{"formula": "α-cristobalite SiO₂ cut along the (101) plane and hydroxylated to 4.9 Q³ Si–OH groups per nm²", "case": "etch step (*CH2)(*O)2SiF + HCl(g) → (*CH2)(*O)SiClF + *OH (HCl breaking the Si-O back bond; CH2 in place of one of the site's O neighbours), 1.63 nm² surface cell", "xc": "r2SCAN+rVV10", "Δμ⊥ per cell (initial surface → adsorbed products, outward positive) [e Å]": 0.03}
{"formula": "silicon (100) surface in the 2×1 reconstruction with one hydrogen atom at each end of every dimer", "case": "etch step (*Si)2(*SiH)SnH + F2(g) → (*Si)(*SiH)SnHF + *SiF (F2 breaking the Sn-Si back bond; Sn in place of the reacting Si atom), 1.18 nm² surface cell", "xc": "r2SCAN+rVV10", "change in supercell dipole along the outward surface normal, from the pre-reaction surface to the post-reaction surface free of gaseous products [e Å]": -0.17}